## Ca2FeSbO6 in P2_1/m
optB88-vdW results
remark: not the ground state
maximum spin magnetic moment on a single atom: 3.717 μB

## Mo2SSe3, isolated sheet, uniaxial ε = +1.6% along the shortest lattice translation
GGA-PBE results
remark: doubtful
IP: 5.33 eV

## In3Ga2P3As2 in R3m, at 4 GPa
GGA-PBEsol results
remark: without LO-TO splitting
ω_max(Γ): 357 cm-1

## orthorhombic platinum monogermanide, [001]–[100] shear strain: +1.2%
GGA-PBE results
near-Fermi-level density of states (DOS, window half-width ≈ 0.2 eV): 0.254 states/eV per atom
strain-induced change in total energy: 0.580 meV/atom
τ_shear: 0.913 GPa

## Hf4ZrSnS12, isolated sheet
HSEsol results
calculated minimum direct band gap: 1.511 eV

## FePtNi2 in Pmmm, -0.8% biaxial strain in the (001) plane
MACE-MPA-0 (machine-learned potential) results
volume per atom: 12.4 Å³ per atom

## SnSi7 in P-43m, under biaxial strain of +1% in the (001) plane
GGA-PBE results
frequency of the lowest Γ-point optical mode (negative values denote imaginary frequencies): 98.09 cm-1

## TiIrO4 in Cmmm, [010]–[100] shear strain: +1.8%
RPBE results
near-Fermi-level density of states (DOS, window half-width ≈ 0.2 eV): 0.395 states/eV per atom

## K2NiF4-type barium orthostannate, under biaxial strain of +3% in the (001) plane
r²SCAN results
calculated E_g: 3.08 eV

## GeSiO4 in C2, at a pressure of 12 GPa
rigid-ion Morse (force field) results
volume per atom: 12.4 Å³ per atom

## KSbN2O8 in R-3, under biaxial strain of +1.5% in the (0001) plane
PET-OMat-S (machine-learned potential) results
volume per atom: 12.5 Å³ per atom

## GaFeO3 in R-3
GGA-PBEsol results
volume per atom: 9.9 Å³ per atom

## NbCo2NiSi2 in Pmn2_1
SevenNet-l3i5 (machine-learned potential) results
formation enthalpy: -0.59 eV/atom

## Cd2SSe in Cm, under biaxial strain of +1% in the (100) plane
GGA-PBE results
length of lattice vector a: 15.65 angstrom
cell parameter along the b axis: 4.323 angstrom
cell parameter along the c axis: 10.29 angstrom
calculated density: 4.994 g cm⁻³
average distance from each atom to its closest neighbor: 2.600 angstrom
minimum distance from Se to its nearest neighbors: 2.654 angstrom

## TaVC2 in R-3m
GGA-PBE results
formation enthalpy: -0.53 eV/atom

## CoPdSi2 in P2_1, under biaxial strain of +0.5% in the (001) plane
MACE-MPA-0 (machine-learned potential) results
strain-induced change in total energy: 0.335 meV/atom
mean in-plane stress σ_∥ (positive = tensile): 0.863 GPa